DFT results

C in Fd-3m, Re on C's site, charge 0, spin 1/2, about D2d symmetry, nucleus: C with 3 C at 1.51 Å and 1 Re at 1.85 Å, 1.85 Å from the atom with the most spin, mean of 4 alike; r²SCAN on HSE06 geometries (remark: in a test radical the isotropic part was over 25% off the all-electron value); carbon-13 contact hyperfine coupling: -14.4 MHz; dipolar ¹³C hyperfine coupling constant T (A∥ = a_iso + 2T): 0.62 MHz
4H-SiC in P63mc, point defect Ru_Si, 4H polytype, charge -1, spin 1/2, on the hexagonal site of Si, about Cs symmetry, nucleus: C with 3 Si at 1.83 Å and 1 Ru at 2.07 Å, 2.07 Å from the atom with the most spin; HSE06 hybrid DFT; carbon-13 contact hyperfine coupling: 16.2 MHz; dipolar ¹³C hyperfine coupling constant T (A∥ = a_iso + 2T): 6.30 MHz; site spin magnetisation (Voronoi-cell integration): 0.073 electrons; integrated s spin density inside the atomic PAW sphere: 0.003 electrons; spin-up minus spin-down p occupation in the atom's PAW sphere: 0.028 electrons